Within HSE, lithium incorporated on the aluminum sublattice in ordered In0.125Al0.875N in Cm (ordered compound, not a random alloy, Wyckoff site 2a, 4 × N at d_avg = 1.91 Å) (remark: a lower state may be missing; a further charge may be stable) is found to have a q_min (lowest stable charge state) of -2 e.
Carbon at an interstitial site in cubic zinc sulfide was studied in DD-RSH-CAM (remark: a lower state may be missing; this method missed its lab check), where its q_min (lowest stable charge state) equals -2 e.
Carbon at an interstitial site in rhombohedral bismuth selenide in R-3m was studied in DD-RSH-CAM (remark: a charge may not be stable; a lower state may be missing; a further charge may be stable; this method missed its lab check), where its q_min (lowest stable charge state) equals -2 e.
Within DD-RSH-CAM, platinum incorporated on the hafnium sublattice in ordered Hf0.5Zr0.5O2 in P-1 (ordered alloy) is found to have a q_min (lowest stable charge state) of -4 e.
Within DD-RSH-CAM, phosphorus incorporated on the cadmium sublattice in ordered Mg0.75Cd0.25Te in P-43m (ordered alloy) is found to have a q_min (lowest stable charge state) of -3 e.
Within r2SCAN with HSE06 band edges, As on Zn's site in MgZn3Se4 in P-43m (an ordered alloy) is found to have a q_min (lowest stable charge state) of -1 e.
Interstitial Ru in GaAl3P4 in P-43m (an ordered alloy) was studied in HSE (remark: a lower state may be missing; a charge may not be stable; a further charge may be stable; this method missed its lab check), where its q_min (lowest stable charge state) equals -2 e.
Interstitial Ar in ScAl7N8 in Cm (an ordered alloy) was studied in DD-RSH-CAM (remark: the carriers may be the host's own; a lower state may be missing; a further charge may be stable; this method missed its lab check), where its q_min (lowest stable charge state) equals 0.00 e.